{"compound": "h-boron nitride", "space_group": "P63/mmc", "system": "Mg atom occupying a B lattice site, at the measured lattice, charge 0, spin 1/2, about C1 symmetry, nucleus: B with 3 N at 1.43 to 1.45 Å, 1.43 Å from the atom with the most spin", "method": "r2SCAN on HSE06 geometries", "CQ(¹¹B) [MHz]": 3.65, "Voronoi spin population of the atom [electrons]": 0.003}